When the reaction of [Ru(C$_{6}$H$_{5}$N$_{3}$)(H$_{2}$O)$_{5}$]³⁺ with C$_{6}$H$_{5}$N$_{3}$ in water to yield [Ru(C$_{6}$H$_{5}$N$_{3}$)$_{2}$(H$_{2}$O)$_{4}$]³⁺ and H$_{2}$O (ligand, in any protonation state: benzotriazole) is calculated with ωB97M-V/C-PCM//B3LYP-D4 with no outer waters (remark: the same calculation in ωB97M-V/SMD missed its lab check), the log10 of the binding constant at 25 °C is 8.9.
When the aqueous equilibrium [Mn(H2O)6]³⁺ + C2O4²⁻ ⇌ [Mn(C2O4)(H2O)4]⁺ + 2 H2O (ligand, in any protonation state: oxalate) is calculated with r2SCAN-D4/SMD//B3LYP-D4 with no outer waters (remark: the same calculation in ωB97M-V/SMD missed its lab check; the method's mean absolute error on like measurements is 10.1 log units), the log10 of the binding constant at 25 °C is 35.0.
We ran ωB97M-V/SMD//B3LYP-D4 with 12 explicit outer waters on the aqueous equilibrium [Ru(C2H3O2)(H2O)5]⁺ + C2H3O2⁻ ⇌ [Ru(C2H3O2)2(H2O)4] + H2O (ligand, in any protonation state: acetate) (remark: this method missed its lab check; the method's mean absolute error on like measurements is 2.5 log units) and found that its log10 of the binding constant at 25 °C is 4.4 and its standard Gibbs energy of reaction at 25 °C is -25.3 kJ/mol.
When the aqueous equilibrium [Co(H2O)6]³⁺ + C10H12N2O8⁴⁻ ⇌ [Co(C10H12N2O8)]⁻ + 6 H2O (ligand, in any protonation state: ethylenediaminetetraacetate) is calculated with PBE0-D3(BJ)/SMD//B3LYP-D4 with 12 explicit outer waters (remark: the same calculation in ωB97M-V/SMD missed its lab check; the method's mean absolute error on like measurements is 3.3 log units), the log10 of the binding constant at 25 °C is 57.6.